According to ωB97M-V/SMD//B3LYP-D4 with no outer waters, aqueous-phase [Fe(C₂H₈N₂)(H₂O)₄]2+ (octahedral, quintet, ligand bound by 2 amine N; ligand, in any protonation state: ethylenediamine) has an IAO partial charge of Fe of 1.41 e, an intrinsic atomic orbital charge on the ethylenediamine ligand of 0.25 e, an IAO charge per coordinated H2O (avg.) of 0.09 e, a maximum hydrogen IAO charge of 0.435 e and an unpaired spin population on the Fe atom of 3.78.